Formula & System & Theory & Remark & Quadrupole coupling C_Q of ⁷¹Ga [MHz] \\
\hline
amorphous gallium zinc oxide with an atomic Ga:Zn ratio of 5:1 & Ga atom (bonded to 5 O at 1.87 to 2.14 Å), defect-free, quenched sample 7 & LAK on r²SCAN geometries & such values missed their lab check; a learned potential made the glass & -10.3 \\